Calculated properties

When Ga at the Al(111)/TiN(111) coincidence interface with Ti-terminated TiN (most energetically favourable site, 1 impurity atom per 0.90 nm², cell matching 13:12, misorientation 16.1°, strain on TiN -1.7%/-1.7%) is calculated with r²SCAN (remark: an idealized interface, with no sites tried inside the TiN), the shortest Ga–Al interatomic distance involving the solute is 2.57 Å, the shortest Ga–Ti interatomic distance involving the solute is 2.72 Å, the Bader charge on the Ga solute atom is -1.07 e, the on-site moment of the Ga solute by Hirshfeld population analysis is 0.00 Bohr magnetons and the volume of the Voronoi polyhedron around the Ga solute is 17.3 Å³.